Computed values

BaPbSn2O6 (Pmm2); PBE; mean electron effective mass 0.22 m_e
Y2InGaO6 (P-6m2), +1% (10-10) biaxial strain, out-of-plane dimension fixed; PBEsol; mean electron effective mass 0.37 m_e
antifluorite Li2Te (Fm-3m), at 2 GPa; PW91; hole mass (harmonic mean over directions) 0.450 m_e
WRe (Pm-3m), at 16 GPa; PBEsol; calculated band gap 0.00 eV
Au6SnGe (Pmm2), (001) in-plane biaxial strain of -2.4%; PET-MAD-S 1.6 (machine-learned potential) (remark: doubtful: it relaxed to a cell whose proportions differ from the given one's by over 8%); volume 18.4 Å³/atom
CaAl2HfO6 (P4/mmm); PBE; volume 10.0 Å³/atom
EuClI (Pnma); PBE+U; formation energy -2.39 eV/atom
AgCu2Ge (Pm); r2SCAN; shortest distance from Ge to its first shell of neighbours 2.482 Å; longest distance from Ge to its first shell of neighbours 3.128 Å
10H-carborundum (P3m1), -1% axial strain in the [1-100] direction; GLLB-SC; calculated band gap 3.18 eV; vs experimental value: unstrained SiC (2H, P63mc): band gap = 3.3 eV (indirect)
VMo3P4 (Pmm2), +2% axial strain in the [001] direction; PBE; calculated band gap 0.00 eV
Ti2CO (R-3m), (11-20) in-plane biaxial strain of +1%; PBE; volume 10.2 Å³/atom
Ge2BiSb3Te8 (Pm), (001) in-plane biaxial strain of -1.6%; rev-vdW-DF2; volume 31.0 Å³/atom